Computed values

Mn5Rh [P-62m] by r2SCAN (remark: doubtful: it includes the strain energy of another functional's geometry) → enthalpy of formation 0.39 eV atom⁻¹
FrAgSnCl5F [P1, triclinic] by r2SCAN → enthalpy of formation -1.53 eV atom⁻¹
Cs2Rb4Au6Sb3As [Pm] by r2SCAN (remark: doubtful: it includes the strain energy of another functional's geometry) → enthalpy of formation -0.58 eV atom⁻¹
VPdTe4 [Cm, monoclinic], 2D form, 1 layer by HSE06+D3(BJ) (remark: doubtful: it includes the strain energy of another functional's geometry) → enthalpy of formation -0.16 eV atom⁻¹
BaAu2GaAl [P4/nmm, tetragonal] by r2SCAN+SOC (remark: doubtful: it includes the strain energy of another functional's geometry) → enthalpy of formation -0.66 eV atom⁻¹
NbMo3 [Fm-3m] by r2SCAN → enthalpy of formation -0.09 eV atom⁻¹
Cr23C6 [Fm-3m, cubic] by r2SCAN → enthalpy of formation 0.10 eV atom⁻¹ [lab value: formation enthalpy = -87.2 kcal/mol (298 K)]
CsLiMgS2 [I-4m2, tetragonal] by r2SCAN → enthalpy of formation -1.62 eV atom⁻¹
Hf4Ti2SiGe3 [Amm2] by optB88-vdW → enthalpy of formation -0.64 eV atom⁻¹
InGeTe3 [P-31m, trigonal], 2D form, 1 layer by r2SCAN+D3(BJ) → enthalpy of formation -0.19 eV atom⁻¹
Cu4Cd2Si2Te5S3 [P1, triclinic] by HSE06 → enthalpy of formation -0.39 eV atom⁻¹
RuPd3Si2Ge2 [Pm] by optPBE-vdW → enthalpy of formation -0.39 eV atom⁻¹